First-principles data

We ran r²SCAN+D4 on cubic perovskite BiAlO3 (space group Pm-3m) (at 2.5 GPa) (remark: doubtful: it includes the strain energy of another functional's geometry) and found that its enthalpy with the R3c phase taken as zero is 58.17 meV per atom. We ran DFT (PBE) on BiScO3 (space group Pm-3m) (at 5 GPa) (remark: doubtful: it includes the strain energy of another functional's geometry) and found that its enthalpy with the R3c phase taken as zero is 312.2 meV per atom. When MgPbO3 (space group R-3) (at p = 5 GPa) is calculated with PW91 (remark: doubtful: it includes the strain energy of another functional's geometry), the enthalpy with the R3c phase taken as zero is 27.57 meV per atom.